Relaxed structures from a DFT study of Bi at the coincidence interface of Mo(110) with Ru(0001)

They can include metastable forms and reference structures, such as a clean host or a free molecule. Learned potentials proposed many of the starting structures, and made any amorphous part.

A periodic cell (BiMo89Ru64), relaxed in r2SCAN with the first 31 atoms held:
154
Lattice="-5.4571 -7.7175 0 11.8238 -2.5725 0 -0.0549 -0.0776 21.9907" pbc="T T T"
Ru -0.762 -8.306 18.39
Ru -5.352 -7.652 18.4
Ru 6.519 -7.525 18.443
Ru 1.784 -7.045 18.424
Ru 4.373 -6.079 18.427
Ru -0.421 -5.485 18.424
Ru 6.842 -4.699 18.4
Ru 9.372 -3.754 18.443
Ru 4.514 -3.25 18.439
Ru -0.374 -2.723 18.427
Ru 2.247 -1.646 18.439
Ru 4.053 -8.742 18.524
Ru -2.884 -6.584 18.488
Ru 9.046 -6.485 18.524
Ru 7.026 -2.016 18.488
Ru 2.083 -4.283 18.559
Mo -3.232 -7.916 20.695
Mo 2.267 -7.928 20.73
Mo 4.991 -7.882 20.741
Mo 7.729 -7.918 20.704
Mo -0.415 -7.815 20.73
Mo 1.317 -5.367 20.724
Mo 6.768 -5.431 20.709
Mo -1.415 -5.324 20.73
Mo 4.039 -5.251 20.724
Mo 9.545 -5.314 20.741
Mo 0.518 -2.761 20.724
Mo 5.887 -2.788 20.695
Mo 11.262 -2.821 20.709
Mo 3.181 -2.73 20.727
Mo 8.598 -2.744 20.704
Mo 1.397 -9.123 0.94
Mo 6.848 -9.13 0.945
Mo -2.247 -6.545 0.943
Mo 5.037 -3.972 0.945
Mo 7.754 -3.984 0.946
Mo 1.397 -1.396 0.946
Mo 4.13 -1.392 0.944
Mo 4.121 -9.128 0.951
Mo 5.941 -6.554 0.956
Mo 8.666 -6.553 0.951
Mo 0.492 -6.541 0.971
Mo 3.211 -6.54 0.959
Mo -0.416 -3.972 0.959
Mo 2.311 -3.97 0.958
Mo 10.482 -3.977 0.952
Mo -3.15 -7.838 3.173
Mo -0.418 -7.836 3.165
Mo 2.307 -7.839 3.167
Mo 5.033 -7.84 3.171
Mo 7.759 -7.841 3.169
Mo -1.335 -5.265 3.17
Mo 1.396 -5.262 3.177
Mo 4.129 -5.264 3.171
Mo 6.85 -5.27 3.162
Mo 9.583 -5.269 3.173
Mo 0.488 -2.69 3.161
Mo 3.216 -2.687 3.171
Mo 5.943 -2.692 3.168
Mo 8.668 -2.696 3.167
Mo 11.4 -2.698 3.166
Mo 1.396 -9.126 5.393
Mo 4.127 -9.128 5.382
Mo 6.85 -9.126 5.394
Mo -2.238 -6.557 5.376
Mo 0.495 -6.556 5.385
Mo 3.219 -6.55 5.394
Mo 5.949 -6.562 5.404
Mo 8.668 -6.553 5.387
Mo -0.417 -3.978 5.399
Mo 2.311 -3.979 5.401
Mo 5.039 -3.985 5.389
Mo 7.762 -3.986 5.385
Mo 10.491 -3.986 5.395
Mo 1.393 -1.411 5.393
Mo 4.135 -1.413 5.39
Mo -3.162 -7.888 7.569
Mo 7.772 -7.853 7.613
Mo -0.402 -7.847 7.585
Mo 2.333 -7.849 7.604
Mo 5.017 -7.841 7.602
Mo 1.415 -5.261 7.613
Mo 4.128 -5.268 7.628
Mo 6.843 -5.276 7.611
Mo 9.575 -5.264 7.602
Mo -1.307 -5.235 7.572
Mo 0.49 -2.694 7.629
Mo 3.226 -2.702 7.618
Mo 5.964 -2.719 7.606
Mo 8.668 -2.702 7.614
Mo 11.378 -2.704 7.613
Mo 1.419 -9.173 9.845
Mo 6.716 -9.182 9.833
Mo 5.963 -6.658 9.838
Mo 0.556 -6.615 9.793
Mo 7.736 -3.983 9.843
Mo 4.256 -1.439 9.802
Mo 4.117 -9.091 9.859
Bi -2.32 -6.525 9.89
Mo 3.213 -6.491 9.868
Mo 8.669 -6.417 9.86
Mo 2.3 -3.981 9.887
Mo 5.01 -4.002 9.869
Mo 10.39 -4 9.854
Mo -0.346 -3.928 9.864
Mo 1.364 -1.46 9.88
Ru 1.148 -5.587 12.043
Ru 8.622 -2.363 12.027
Ru 0.816 -8.305 12.145
Ru 8.053 -7.737 12.093
Ru 3.644 -4.582 12.13
Ru 6.161 -3.356 12.105
Ru 1.274 -2.907 12.148
Ru 5.656 -8.86 12.175
Ru -3.911 -7.84 12.153
Ru 3.38 -7.345 12.168
Ru -1.267 -6.809 12.246
Ru 5.855 -5.994 12.175
Ru 8.38 -4.996 12.171
Ru -1.233 -4.047 12.16
Ru 3.735 -1.907 12.153
Ru -0.809 -1.278 12.201
Ru -0.726 -8.281 14.242
Ru 6.557 -7.531 14.246
Ru 1.798 -7.065 14.23
Ru -0.439 -5.46 14.237
Ru 4.539 -3.265 14.246
Ru 7.044 -2.062 14.242
Ru 6.376 -10.255 14.272
Ru 4.059 -8.737 14.292
Ru -2.953 -6.58 14.259
Ru 9.041 -6.462 14.289
Ru 4.291 -5.995 14.256
Ru 6.828 -4.791 14.258
Ru 2.051 -4.333 14.272
Ru 9.336 -3.714 14.255
Ru -0.277 -2.765 14.265
Ru 2.216 -1.621 14.264
Ru 5.645 -8.834 16.342
Ru 0.873 -8.36 16.332
Ru -3.831 -7.879 16.312
Ru 8.139 -7.747 16.328
Ru -1.357 -6.78 16.33
Ru 5.91 -6.086 16.34
Ru 1.141 -5.608 16.297
Ru 8.418 -5.01 16.345
Ru 3.627 -4.557 16.338
Ru 10.923 -3.841 16.348
Ru 6.115 -3.335 16.302
Ru 1.306 -2.92 16.342
Ru 8.609 -2.298 16.326
Ru 3.805 -1.844 16.311
Ru 3.366 -7.283 16.353
Ru -1.184 -4.067 16.352

A periodic cell (BiMo89Ru64), relaxed in r2SCAN with the first 31 atoms held:
154
Lattice="-5.4571 -7.7175 0 11.8238 -2.5725 0 -0.0549 -0.0776 21.9907" pbc="T T T"
Ru -0.762 -8.306 18.39
Ru -5.352 -7.652 18.4
Ru 6.519 -7.525 18.443
Ru 1.784 -7.045 18.424
Ru 4.373 -6.079 18.427
Ru -0.421 -5.485 18.424
Ru 6.842 -4.699 18.4
Ru 9.372 -3.754 18.443
Ru 4.514 -3.25 18.439
Ru -0.374 -2.723 18.427
Ru 2.247 -1.646 18.439
Ru 4.053 -8.742 18.524
Ru -2.884 -6.584 18.488
Ru 9.046 -6.485 18.524
Ru 7.026 -2.016 18.488
Ru 2.083 -4.283 18.559
Mo -3.232 -7.916 20.695
Mo 2.267 -7.928 20.73
Mo 4.991 -7.882 20.741
Mo 7.729 -7.918 20.704
Mo -0.415 -7.815 20.73
Mo 1.317 -5.367 20.724
Mo 6.768 -5.431 20.709
Mo -1.415 -5.324 20.73
Mo 4.039 -5.251 20.724
Mo 9.545 -5.314 20.741
Mo 0.518 -2.761 20.724
Mo 5.887 -2.788 20.695
Mo 11.262 -2.821 20.709
Mo 3.181 -2.73 20.727
Mo 8.598 -2.744 20.704
Mo 1.395 -9.116 0.943
Mo 4.118 -9.121 0.949
Mo 6.845 -9.125 0.947
Mo -2.249 -6.541 0.941
Mo 5.036 -3.967 0.946
Mo 7.749 -3.974 0.942
Mo 1.394 -1.389 0.946
Mo 4.128 -1.386 0.944
Mo 0.488 -6.534 0.974
Mo 3.208 -6.534 0.956
Mo 5.939 -6.549 0.957
Mo 8.663 -6.546 0.952
Mo -0.415 -3.971 0.954
Mo 2.306 -3.961 0.963
Mo 10.482 -3.975 0.959
Mo -3.153 -7.829 3.173
Mo -0.427 -7.821 3.168
Mo 2.304 -7.827 3.169
Mo 5.026 -7.826 3.17
Mo 7.757 -7.831 3.171
Mo 1.396 -5.251 3.175
Mo 4.123 -5.25 3.17
Mo 6.849 -5.259 3.166
Mo 9.579 -5.255 3.161
Mo -1.341 -5.25 3.172
Mo 0.483 -2.676 3.174
Mo 3.215 -2.675 3.17
Mo 5.935 -2.679 3.171
Mo 8.666 -2.685 3.169
Mo 11.394 -2.683 3.167
Mo 1.39 -9.111 5.385
Mo 4.116 -9.11 5.386
Mo 6.845 -9.115 5.38
Mo -2.243 -6.544 5.394
Mo 0.483 -6.536 5.388
Mo 3.213 -6.537 5.403
Mo 5.929 -6.536 5.388
Mo 8.668 -6.538 5.392
Mo -0.424 -3.964 5.397
Mo 2.303 -3.959 5.395
Mo 5.029 -3.965 5.391
Mo 7.753 -3.966 5.391
Mo 10.482 -3.973 5.395
Mo 1.394 -1.395 5.392
Mo 4.117 -1.386 5.411
Mo -3.156 -7.822 7.621
Mo -0.407 -7.826 7.593
Mo 2.288 -7.814 7.605
Mo 5.019 -7.82 7.595
Mo 7.775 -7.792 7.563
Mo 9.576 -5.253 7.603
Mo -1.32 -5.243 7.612
Mo 1.398 -5.238 7.619
Mo 4.106 -5.23 7.614
Mo 6.841 -5.247 7.61
Mo 0.49 -2.686 7.626
Mo 3.228 -2.677 7.624
Mo 5.94 -2.678 7.628
Mo 8.647 -2.677 7.606
Mo 11.368 -2.713 7.582
Mo 4.027 -9.057 9.821
Mo 0.475 -6.571 9.826
Mo -2.158 -6.514 9.827
Mo 5.903 -6.517 9.799
Mo 7.744 -3.977 9.838
Mo 10.357 -4.023 9.842
Mo 4.174 -1.299 9.839
Mo 1.406 -9.166 9.864
Bi 6.873 -9.165 9.915
Mo 3.213 -6.487 9.852
Mo 8.715 -6.499 9.861
Mo 2.304 -3.989 9.888
Mo 5.017 -3.983 9.881
Mo -0.367 -3.939 9.869
Mo 1.431 -1.524 9.87
Ru 1.156 -5.594 12.04
Ru 8.625 -2.352 12.042
Ru 8.137 -7.72 12.12
Ru 3.644 -4.594 12.139
Ru 6.173 -3.365 12.103
Ru 1.286 -2.915 12.149
Ru 3.755 -1.924 12.148
Ru 5.596 -8.852 12.234
Ru 0.818 -8.312 12.153
Ru -3.84 -7.916 12.178
Ru 3.391 -7.347 12.164
Ru -1.293 -6.823 12.16
Ru 5.862 -6.024 12.192
Ru 8.384 -5.005 12.162
Ru -1.233 -4.088 12.165
Ru -0.811 -1.316 12.18
Ru -0.725 -8.273 14.241
Ru 1.801 -7.071 14.231
Ru -0.439 -5.489 14.235
Ru 9.339 -3.722 14.249
Ru 7.043 -2.069 14.248
Ru 4.058 -8.742 14.293
Ru -5.438 -7.703 14.265
Ru 6.56 -7.54 14.256
Ru -2.927 -6.595 14.253
Ru 9.044 -6.474 14.28
Ru 4.297 -5.995 14.267
Ru 6.829 -4.796 14.258
Ru 2.051 -4.338 14.275
Ru 4.547 -3.277 14.253
Ru -0.271 -2.775 14.259
Ru 2.221 -1.631 14.258
Ru 5.647 -8.842 16.347
Ru 0.874 -8.361 16.335
Ru -3.826 -7.885 16.311
Ru 8.141 -7.756 16.327
Ru -1.355 -6.787 16.33
Ru 5.914 -6.09 16.34
Ru 1.146 -5.614 16.298
Ru 8.424 -5.018 16.342
Ru 3.626 -4.56 16.345
Ru 6.117 -3.339 16.306
Ru 1.306 -2.924 16.342
Ru 8.612 -2.306 16.327
Ru 3.811 -1.846 16.311
Ru -0.9 -1.274 16.336
Ru 3.366 -7.288 16.352
Ru -1.178 -4.076 16.352

A slab (BiMo90Ru64), relaxed in r2SCAN with the first 31 atoms held:
155
Lattice="-5.4571 -7.7175 0 11.8238 -2.5725 0 0 0 32.57" pbc="T T F"
Ru -0.761 -8.306 12.695
Ru -5.352 -7.652 12.705
Ru 6.519 -7.525 12.748
Ru 1.785 -7.045 12.729
Ru 4.373 -6.079 12.733
Ru -0.421 -5.485 12.729
Ru 6.843 -4.699 12.705
Ru 9.372 -3.754 12.748
Ru 4.515 -3.25 12.744
Ru -0.373 -2.723 12.733
Ru 2.247 -1.647 12.744
Ru 4.053 -8.742 12.829
Ru -2.884 -6.584 12.793
Ru 9.047 -6.485 12.829
Ru 7.027 -2.016 12.793
Ru 2.083 -4.283 12.865
Mo -3.232 -7.916 15
Mo 2.268 -7.928 15.035
Mo 4.991 -7.882 15.046
Mo 7.729 -7.918 15.009
Mo -0.414 -7.815 15.035
Mo 1.317 -5.367 15.029
Mo 6.769 -5.432 15.014
Mo -1.415 -5.324 15.035
Mo 4.04 -5.251 15.029
Mo 9.545 -5.314 15.046
Mo 0.519 -2.761 15.029
Mo 5.887 -2.788 15
Mo 11.263 -2.821 15.014
Mo 3.182 -2.73 15.032
Mo 8.598 -2.745 15.009
Ru 5.662 -8.87 6.511
Ru 0.882 -8.38 6.51
Ru -3.889 -7.894 6.504
Ru 8.156 -7.738 6.501
Ru 3.386 -7.26 6.511
Ru -1.379 -6.781 6.51
Ru 5.891 -6.129 6.518
Ru 1.118 -5.645 6.506
Ru 8.391 -5.008 6.512
Ru 3.621 -4.537 6.501
Ru -1.159 -4.048 6.51
Ru 10.895 -3.879 6.517
Ru 6.124 -3.4 6.503
Ru 1.331 -2.919 6.5
Ru 8.625 -2.279 6.502
Ru 3.84 -1.796 6.501
Ru 4.068 -8.706 8.544
Ru -0.705 -8.226 8.518
Ru 6.581 -7.567 8.536
Ru 1.801 -7.081 8.524
Ru -2.964 -6.593 8.53
Ru 4.301 -5.972 8.529
Ru -0.461 -5.481 8.524
Ru 6.814 -4.825 8.519
Ru 2.039 -4.346 8.531
Ru -2.749 -3.887 8.544
Ru 9.311 -3.71 8.536
Ru 4.53 -3.245 8.519
Ru -0.249 -2.755 8.529
Ru 11.818 -2.575 8.519
Ru 7.044 -2.094 8.53
Ru 2.246 -1.631 8.519
Ru 5.651 -8.851 10.637
Ru 0.876 -8.366 10.634
Ru -3.839 -7.894 10.604
Ru 8.149 -7.749 10.629
Ru 3.374 -7.273 10.642
Ru -1.365 -6.781 10.634
Ru 5.91 -6.099 10.632
Ru 1.142 -5.615 10.608
Ru 8.411 -5.014 10.637
Ru 3.626 -4.549 10.639
Ru -1.166 -4.062 10.642
Ru 6.11 -3.354 10.604
Ru 1.317 -2.919 10.639
Ru 8.618 -2.29 10.628
Ru 3.818 -1.827 10.597
Ru -0.905 -1.28 10.632
Mo 6.792 -9.204 17.245
Mo -2.304 -6.62 17.242
Mo 7.699 -4.057 17.245
Mo 4.982 -4.046 17.247
Mo 1.341 -1.47 17.249
Mo 4.076 -1.466 17.245
Mo 6.798 -1.479 17.243
Mo 4.066 -9.201 17.252
Mo 0.434 -6.618 17.276
Mo 3.156 -6.615 17.258
Mo 5.886 -6.627 17.256
Mo 8.61 -6.626 17.254
Mo 10.43 -4.053 17.255
Mo -0.473 -4.048 17.258
Mo 2.253 -4.043 17.262
Mo -3.207 -7.909 19.473
Mo -0.481 -7.905 19.467
Mo 2.254 -7.914 19.475
Mo 4.978 -7.906 19.473
Mo 7.706 -7.911 19.473
Mo -1.395 -5.333 19.473
Mo 1.338 -5.335 19.477
Mo 4.07 -5.332 19.473
Mo 6.794 -5.34 19.469
Mo 9.523 -5.337 19.477
Mo 0.433 -2.763 19.47
Mo 3.161 -2.76 19.472
Mo 5.885 -2.766 19.476
Mo 8.61 -2.768 19.469
Mo 11.338 -2.766 19.469
Mo 1.329 -9.192 21.694
Mo 4.068 -9.196 21.706
Mo 6.802 -9.198 21.697
Mo -2.298 -6.625 21.701
Mo 0.426 -6.621 21.701
Mo 3.152 -6.617 21.7
Mo 5.887 -6.622 21.705
Mo 8.613 -6.622 21.707
Mo -0.481 -4.051 21.706
Mo 4.979 -4.051 21.706
Mo 7.704 -4.051 21.707
Mo 10.439 -4.058 21.695
Mo 2.248 -4.05 21.703
Mo 1.34 -1.478 21.7
Mo 4.066 -1.479 21.706
Mo -3.206 -7.911 23.944
Mo -0.484 -7.908 23.944
Mo 2.24 -7.904 23.939
Mo 4.969 -7.921 23.911
Mo -1.4 -5.331 23.948
Mo 1.337 -5.333 23.947
Mo 0.43 -2.767 23.947
Mo 3.167 -2.771 23.946
Mo 8.621 -2.755 23.91
Mo 11.351 -2.769 23.94
Mo 7.702 -7.912 23.951
Mo 4.066 -5.342 23.954
Mo 6.796 -5.336 23.952
Mo 9.523 -5.333 23.953
Mo 5.889 -2.762 23.953
Mo 4.068 -9.194 26.023
Mo 6.804 -9.197 26.071
Mo 5.846 -6.687 26.075
Mo -2.309 -6.614 26.072
Mo 0.422 -6.615 26.065
Mo 3.154 -6.616 26.071
Mo 8.619 -6.631 26.144
Mo 2.261 -4.057 26.073
Mo 10.436 -4.058 26.072
Mo -0.496 -4.046 26.07
Mo 4.971 -4.041 26.143
Mo 7.745 -3.988 26.074
Mo 1.346 -1.487 26.063
Mo 4.075 -1.487 26.072
Mo 6.786 -1.476 26.071
Bi 6.794 -5.336 28.336

A slab (BiMo90Ru64), relaxed in r2SCAN with the first 31 atoms held:
155
Lattice="-5.4571 -7.7175 0 11.8238 -2.5725 0 0 0 32.57" pbc="T T F"
Ru -0.761 -8.306 12.695
Ru -5.352 -7.652 12.705
Ru 6.519 -7.525 12.748
Ru 1.785 -7.045 12.729
Ru 4.373 -6.079 12.733
Ru -0.421 -5.485 12.729
Ru 6.843 -4.699 12.705
Ru 9.372 -3.754 12.748
Ru 4.515 -3.25 12.744
Ru -0.373 -2.723 12.733
Ru 2.247 -1.647 12.744
Ru 4.053 -8.742 12.829
Ru -2.884 -6.584 12.793
Ru 9.047 -6.485 12.829
Ru 7.027 -2.016 12.793
Ru 2.083 -4.283 12.865
Mo -3.232 -7.916 15
Mo 2.268 -7.928 15.035
Mo 4.991 -7.882 15.046
Mo 7.729 -7.918 15.009
Mo -0.414 -7.815 15.035
Mo 1.317 -5.367 15.029
Mo 6.769 -5.432 15.014
Mo -1.415 -5.324 15.035
Mo 4.04 -5.251 15.029
Mo 9.545 -5.314 15.046
Mo 0.519 -2.761 15.029
Mo 5.887 -2.788 15
Mo 11.263 -2.821 15.014
Mo 3.182 -2.73 15.032
Mo 8.598 -2.745 15.009
Bi 11.811 -2.577 4.33
Ru 5.622 -8.799 6.493
Ru 0.885 -8.384 6.509
Ru -3.796 -7.911 6.481
Ru 8.164 -7.726 6.504
Ru 3.403 -7.264 6.509
Ru -1.383 -6.797 6.508
Ru 5.881 -6.14 6.515
Ru 1.112 -5.637 6.502
Ru 8.392 -5.004 6.509
Ru 3.618 -4.538 6.5
Ru -1.15 -4.046 6.507
Ru 10.847 -3.946 6.495
Ru 6.138 -3.404 6.5
Ru 1.342 -2.936 6.502
Ru 8.604 -2.278 6.506
Ru 3.836 -1.783 6.5
Ru -0.697 -8.227 8.52
Ru 6.585 -7.564 8.54
Ru 1.801 -7.08 8.519
Ru -2.959 -6.588 8.535
Ru 4.298 -5.969 8.53
Ru -0.459 -5.485 8.524
Ru 6.812 -4.825 8.518
Ru 2.042 -4.356 8.53
Ru -2.743 -3.881 8.543
Ru 9.306 -3.711 8.542
Ru 4.535 -3.247 8.514
Ru -0.244 -2.762 8.535
Ru 7.035 -2.096 8.531
Ru 2.251 -1.64 8.528
Ru -0.006 -0.009 8.509
Ru 4.059 -8.702 8.556
Ru 5.656 -8.856 10.631
Ru 0.876 -8.366 10.636
Ru -3.845 -7.894 10.598
Ru 8.149 -7.748 10.633
Ru 3.372 -7.269 10.641
Ru -1.364 -6.782 10.632
Ru 5.91 -6.099 10.629
Ru 1.143 -5.617 10.609
Ru 8.411 -5.017 10.635
Ru 3.626 -4.548 10.639
Ru -1.169 -4.063 10.641
Ru 6.109 -3.355 10.606
Ru 1.316 -2.922 10.646
Ru 8.617 -2.292 10.634
Ru 3.822 -1.828 10.596
Ru -0.902 -1.277 10.629
Mo 6.792 -9.203 17.246
Mo -2.303 -6.62 17.243
Mo 7.699 -4.057 17.245
Mo 4.982 -4.046 17.247
Mo 1.341 -1.47 17.248
Mo 4.075 -1.465 17.246
Mo 6.798 -1.479 17.243
Mo 4.066 -9.201 17.253
Mo 0.434 -6.617 17.275
Mo 3.156 -6.615 17.258
Mo 5.886 -6.627 17.255
Mo 8.611 -6.625 17.254
Mo 10.431 -4.053 17.256
Mo -0.472 -4.048 17.258
Mo 2.252 -4.042 17.262
Mo -3.209 -7.908 19.474
Mo -0.478 -7.905 19.468
Mo 2.252 -7.911 19.473
Mo 4.978 -7.908 19.474
Mo 7.705 -7.912 19.471
Mo -1.394 -5.333 19.473
Mo 1.339 -5.336 19.479
Mo 4.069 -5.332 19.471
Mo 6.794 -5.34 19.468
Mo 9.525 -5.335 19.474
Mo 0.432 -2.761 19.472
Mo 3.162 -2.759 19.472
Mo 5.887 -2.763 19.474
Mo 8.612 -2.765 19.47
Mo 11.341 -2.766 19.468
Mo 1.337 -9.195 21.7
Mo 4.069 -9.195 21.702
Mo 6.796 -9.194 21.703
Mo -2.298 -6.624 21.7
Mo 0.43 -6.622 21.701
Mo 3.159 -6.622 21.705
Mo 5.886 -6.622 21.701
Mo 8.614 -6.621 21.702
Mo 10.435 -4.05 21.701
Mo -0.48 -4.049 21.705
Mo 2.249 -4.049 21.703
Mo 4.98 -4.049 21.7
Mo 7.707 -4.049 21.703
Mo 1.338 -1.474 21.701
Mo 4.068 -1.477 21.705
Mo -3.208 -7.907 23.945
Mo -0.48 -7.909 23.945
Mo 2.249 -7.908 23.945
Mo 4.977 -7.91 23.945
Mo 7.706 -7.908 23.943
Mo -1.389 -5.336 23.945
Mo 1.34 -5.334 23.946
Mo 4.068 -5.336 23.946
Mo 6.797 -5.335 23.945
Mo 9.524 -5.336 23.945
Mo 0.43 -2.763 23.946
Mo 3.159 -2.763 23.943
Mo 5.888 -2.763 23.945
Mo 8.615 -2.763 23.944
Mo 11.344 -2.762 23.946
Mo 1.34 -9.194 26.067
Mo 4.069 -9.193 26.069
Mo 6.796 -9.194 26.067
Mo -2.299 -6.621 26.067
Mo 0.43 -6.621 26.069
Mo 3.158 -6.621 26.066
Mo 5.888 -6.622 26.068
Mo 8.617 -6.621 26.069
Mo 2.247 -4.051 26.069
Mo -0.48 -4.049 26.067
Mo 4.976 -4.049 26.067
Mo 7.707 -4.05 26.067
Mo 10.434 -4.048 26.067
Mo 1.341 -1.478 26.067
Mo 4.068 -1.476 26.067

A slab (BiMo89Ru64), relaxed in r2SCAN with the first 31 atoms held:
154
Lattice="-5.4571 -7.7175 0 11.8238 -2.5725 0 0 0 32.57" pbc="T T F"
Ru -0.761 -8.306 12.695
Ru -5.352 -7.652 12.705
Ru 6.519 -7.525 12.748
Ru 1.785 -7.045 12.729
Ru 4.373 -6.079 12.733
Ru -0.421 -5.485 12.729
Ru 6.843 -4.699 12.705
Ru 9.372 -3.754 12.748
Ru 4.515 -3.25 12.744
Ru -0.373 -2.723 12.733
Ru 2.247 -1.647 12.744
Ru 4.053 -8.742 12.829
Ru -2.884 -6.584 12.793
Ru 9.047 -6.485 12.829
Ru 7.027 -2.016 12.793
Ru 2.083 -4.283 12.865
Mo -3.232 -7.916 15
Mo 2.268 -7.928 15.035
Mo 4.991 -7.882 15.046
Mo 7.729 -7.918 15.009
Mo -0.414 -7.815 15.035
Mo 1.317 -5.367 15.029
Mo 6.769 -5.432 15.014
Mo -1.415 -5.324 15.035
Mo 4.04 -5.251 15.029
Mo 9.545 -5.314 15.046
Mo 0.519 -2.761 15.029
Mo 5.887 -2.788 15
Mo 11.263 -2.821 15.014
Mo 3.182 -2.73 15.032
Mo 8.598 -2.745 15.009
Ru 5.663 -8.872 6.51
Ru 0.883 -8.382 6.509
Ru -3.888 -7.896 6.503
Ru 8.157 -7.739 6.501
Ru 3.388 -7.262 6.51
Ru -1.378 -6.782 6.509
Ru 5.892 -6.131 6.517
Ru 1.119 -5.647 6.506
Ru 8.392 -5.01 6.511
Ru 3.621 -4.539 6.5
Ru -1.158 -4.049 6.509
Ru 10.896 -3.88 6.516
Ru 6.125 -3.402 6.502
Ru 1.332 -2.921 6.5
Ru 8.626 -2.281 6.501
Ru 3.842 -1.798 6.5
Ru 4.069 -8.708 8.544
Ru -0.704 -8.227 8.517
Ru 6.581 -7.569 8.536
Ru 1.802 -7.082 8.524
Ru -2.963 -6.595 8.53
Ru 4.302 -5.974 8.529
Ru -0.46 -5.482 8.524
Ru 6.815 -4.826 8.519
Ru 2.04 -4.347 8.531
Ru -2.748 -3.888 8.544
Ru 9.313 -3.712 8.536
Ru 4.531 -3.246 8.519
Ru -0.248 -2.756 8.528
Ru 7.045 -2.096 8.53
Ru 2.247 -1.632 8.518
Ru -0.004 -0.004 8.518
Ru 5.651 -8.851 10.637
Ru 0.877 -8.367 10.634
Ru -3.838 -7.896 10.604
Ru 8.15 -7.75 10.628
Ru 3.374 -7.273 10.642
Ru -1.365 -6.782 10.634
Ru 5.911 -6.1 10.632
Ru 1.142 -5.616 10.607
Ru 8.412 -5.015 10.637
Ru 3.626 -4.551 10.639
Ru -1.166 -4.063 10.642
Ru 6.111 -3.355 10.604
Ru 1.317 -2.92 10.638
Ru 8.619 -2.291 10.629
Ru 3.819 -1.828 10.597
Ru -0.905 -1.282 10.631
Mo 6.792 -9.202 17.249
Mo -2.3 -6.623 17.238
Mo 7.701 -4.057 17.245
Mo 4.983 -4.046 17.249
Mo 1.339 -1.469 17.247
Mo 4.073 -1.465 17.247
Mo 6.799 -1.48 17.243
Mo 4.067 -9.201 17.253
Mo 0.432 -6.615 17.276
Mo 3.157 -6.616 17.259
Mo 5.883 -6.624 17.251
Mo 8.609 -6.627 17.257
Mo 10.43 -4.052 17.26
Mo -0.474 -4.047 17.258
Mo 2.251 -4.042 17.261
Mo -3.214 -7.904 19.48
Mo -0.48 -7.904 19.466
Mo 2.253 -7.912 19.47
Mo 4.982 -7.911 19.478
Mo 7.705 -7.912 19.46
Mo -1.4 -5.329 19.478
Mo 1.338 -5.334 19.476
Mo 4.07 -5.333 19.468
Mo 6.799 -5.343 19.474
Mo 9.526 -5.333 19.482
Mo 0.431 -2.76 19.474
Mo 3.159 -2.757 19.47
Mo 5.889 -2.765 19.471
Mo 8.612 -2.766 19.471
Mo 11.339 -2.769 19.475
Mo 4.069 -9.195 21.702
Mo 6.793 -9.198 21.718
Mo -2.305 -6.621 21.701
Mo 0.428 -6.619 21.691
Mo 3.16 -6.624 21.695
Mo 5.893 -6.625 21.702
Mo 8.616 -6.616 21.718
Mo 4.981 -4.051 21.69
Mo 10.434 -4.05 21.703
Mo -0.48 -4.049 21.705
Mo 2.245 -4.045 21.703
Mo 7.71 -4.047 21.706
Mo 1.334 -1.476 21.704
Mo 4.065 -1.476 21.695
Mo 6.798 -1.481 21.7
Mo -3.196 -7.92 23.948
Mo -0.476 -7.911 23.932
Mo 2.239 -7.901 23.925
Mo 4.963 -7.902 23.946
Mo -1.376 -5.343 23.946
Mo 1.349 -5.341 23.927
Mo 4.063 -5.334 23.932
Mo 6.783 -5.323 23.948
Mo 0.413 -2.752 23.946
Mo 3.172 -2.771 23.927
Mo 5.874 -2.754 23.929
Mo 8.631 -2.775 23.944
Mo 7.706 -7.908 23.97
Mo 9.524 -5.343 23.955
Mo 11.344 -2.754 23.955
Mo 4.01 -9.114 26.043
Mo -0.422 -4.129 26.043
Mo 7.612 -4.011 26.042
Mo 1.434 -1.517 26.041
Mo 1.324 -9.19 26.07
Mo 6.8 -9.176 26.071
Mo -2.285 -6.637 26.059
Mo 0.423 -6.64 26.078
Mo 3.164 -6.603 26.076
Mo 5.873 -6.606 26.059
Mo 8.61 -6.639 26.071
Mo 2.261 -4.056 26.072
Mo 4.956 -4.059 26.086
Mo 4.089 -1.467 26.085
Bi 10.435 -4.049 26.851
